Computed values

Ir substitutional at the Pt site of freestanding single-layer 1T-PtS₂ by rev-vdW-DF2 (remark: such values missed their lab check) → trap level Et − Ev (+/0) -0.17 eV, trap depth Ec − Et (+/0) 1.93 eV, (+1/0) charge transition level relative to the vacuum level -6.73 eV, trap level Et − Ev (0/-) 0.82 eV, trap depth Ec − Et (0/-) 0.94 eV, (0/-1) charge transition level relative to the vacuum level -5.75 eV
underdense amorphous InGaZnO₄ of density 5.24 g/cm³, O atom (bonded to 2 In, 1 Ga and 1 Zn; 3.18 Å from the defect) at an O vacancy (charge 0; the missing O was bonded to 2 In and 2 Zn; nearest metals In at 1.7 Å, Zn at 1.9 Å, In at 2.1 Å, Zn at 2.1 Å and Ga at 3.4 Å) by r2SCAN (remark: such values missed their lab check; a learned potential made the glass) → C_Q(¹⁷O) -2.81 MHz, quadrupolar asymmetry parameter ηQ 0.30